First-principles data

atomic I adsorbed on Si-terminated TaSi2(10-12)
functional: rev-vdW-DF2
remark: the surface itself rearranges
d$_{min}$(I–Ta), adsorbate I to surface Ta: 2.83 Å
d$_{min}$(I–Si), adsorbate I to surface Si: 2.85 Å